Simulation summary

Calculations on a Ga atom (bonded to 4 O; 3.57 Å from the defect) at interstitial H (charge -1; as a hydroxyl; nearest metals Ga at 2.4 Å, Ga at 2.6 Å, Zn at 2.7 Å, Ga at 3.0 Å and Ga at 3.2 Å) in gallium zinc oxide (amorphous, 5 Ga per 1 Zn) with DFT-r2SCAN (remark: not checked against measurements; a learned potential made the glass; metals trap two of the electrons; includes a lasting rearrangement of the glass; without the cell's charged background, about 0.2 eV higher per unit of positive charge; with the core hole its sign may differ) yield an initial-state Ga 1s binding-energy shift (relative to its element's mean in the defect-free film) of -0.14 eV and an initial-state Ga 1s binding-energy shift (relative to the same atom without the defect) of -0.01 eV.
With DFT-r2SCAN, we obtain for a Ga atom (bonded to 4 O; 3.79 Å from the defect) at an O vacancy with one H 2.2 Å away (charge -1; as H on metal; the missing O was bonded to 2 Ga and 1 Zn; the metals nearest to the vacant site are Ga at 1.2 Å, Zn at 1.9 Å, Ga at 2.4 Å, Ga at 2.7 Å and Zn at 3.1 Å) in gallium zinc oxide (amorphous, 2 Ga per 1 Zn) (remark: not checked against measurements; a learned potential made the glass; metals trap two of the electrons; without the cell's charged background, about 0.2 eV higher per unit of positive charge; with the core hole its sign may differ) an initial-state Ga 1s binding-energy shift (relative to its element's mean in the defect-free film) of 0.56 eV and an initial-state Ga 1s binding-energy shift (relative to the same atom without the defect) of 0.11 eV.